The (001) surface of BaMgO2 (Pnma) (12.0 Å film) was studied in MS0, where its theoretical smallest direct gap equals 3.562 eV.

A sheet of orthorhombic ordered TlOCl0.5Br0.5 (Pmm2) (1 monolayer) was studied in HSE06+D3, where its theoretical smallest direct gap equals 2.206 eV.

the tetragonal CdAs2(0 0 1) surface (P41212) (thickness t = 10.3 Å) was studied in HSE06, where its theoretical smallest direct gap equals 1.916 eV.

monoclinic MgPbSe2 (C2/m) was studied in HSE06, where its theoretical smallest direct gap equals 1.733 eV.

The (100) surface of In2Ga3As2Sb3 (Imm2) (4.3 Å film) was studied in HSE06, where its theoretical smallest direct gap equals 1.200 eV.

the orthorhombic BaMgS2(1 0 0) surface (Pmmn) (thickness t = 12.5 Å) was studied in HSE06, where its theoretical smallest direct gap equals 3.559 eV.

Within HSE06, Ga2PSb (I-42d) is found to have a theoretical smallest direct gap of 1.567 eV.

trigonal NbCoTe2 (P3m1) was studied in LDA, where its theoretical smallest direct gap equals 0.739 eV.